Computed values

1. CuInP2S6-type monolayer of CuBiP2Se6 in its polar form, the polar form is taken with its dipole pointing up, in an applied vertical field D/ε0, positive upward, atoms held fixed, steps are vacuum above minus below, without the applied field's own drop: PBEsol (remark: not checked against measurements) potential step under an external out-of-plane electric field of -2 V/nm -804.4 mV, potential step under an external out-of-plane electric field of -1 V/nm -239.8 mV, potential step under an external out-of-plane electric field of -0.4 V/nm 98.8 mV, potential step under an external out-of-plane electric field of 0 V/nm 324.6 mV, potential step under an external out-of-plane electric field of 0.4 V/nm 550.3 mV, potential step under an external out-of-plane electric field of 1 V/nm 889.0 mV